[r²SCAN+D3(BJ)] Sc2Br2Cl (C2/m), neutral Br vacancy (3-fold site), 30-atom cell: mean outward displacement of first-shell atoms from the defect site = -0.005 Å, largest displacement of a host atom = 0.083 Å
[r²SCAN] Li2TiF6 (P-31m), neutral Li vacancy, 27-atom cell: mean outward displacement of first-shell atoms from the defect site = 0.067 Å, largest displacement of a host atom = 0.127 Å
[r²SCAN] Sc12TiAl3 (P4/mmm), neutral Ti-on-Al antisite (site 2 of 2), 32-atom cell: mean outward displacement of first-shell atoms from the defect site = -0.010 Å, largest displacement of a host atom = 0.049 Å
[r²SCAN] orthorhombic Cu₁₀ScZr (Pmmm), neutral V_{Cu} center (site 4 of 5), 24-atom host supercell: mean outward displacement of first-shell atoms from the defect site = -0.028 Å, largest displacement of a host atom = 0.072 Å
[HSE] orthorhombic Na₃NbS₂Se₂ (Fmm2), neutral Nb_{Na} center (14-fold site), 32-atom host supercell: mean outward displacement of first-shell atoms from the defect site = -0.164 Å, largest displacement of a host atom = 1.222 Å
[r²SCAN] Sr2PbO4-type cadmium stannate, neutral V_{Sn} center, 28-atom host supercell: mean outward displacement of first-shell atoms from the defect site = 0.226 Å, largest displacement of a host atom = 0.245 Å
[r²SCAN] Rb2ThSnS4 (P2/m), neutral Rb vacancy (site 1 of 2), 32-atom cell: mean outward displacement of first-shell atoms from the defect site = 0.088 Å, largest displacement of a host atom = 0.114 Å
[r²SCAN] Sc3Ir2In3 (P-62m), neutral Sc-on-Ir antisite, 24-atom cell: mean outward displacement of first-shell atoms from the defect site = 0.100 Å, largest displacement of a host atom = 0.369 Å
[r²SCAN] tetragonal Sb₂TiV₅ (P4̄m2), neutral Ti_{V} center (site 1 of 2), 32-atom host supercell: mean outward displacement of first-shell atoms from the defect site = 0.017 Å, largest displacement of a host atom = 0.074 Å
[r²SCAN] Li3AlGa2O6 (C2/m), neutral Al-on-Ga antisite, 36-atom cell: mean outward displacement of first-shell atoms from the defect site = -0.062 Å, largest displacement of a host atom = 0.064 Å
[r²SCAN] hexagonal HfPo (P6₃/mmc), neutral V_{Hf} center, 36-atom host supercell: mean outward displacement of first-shell atoms from the defect site = -0.256 Å, largest displacement of a host atom = 0.429 Å
[r²SCAN] rhombohedral AgAlMo₃Nb₃ (R3), neutral Nb_{Ag} center, 32-atom host supercell: mean outward displacement of first-shell atoms from the defect site = -0.004 Å, largest displacement of a host atom = 0.060 Å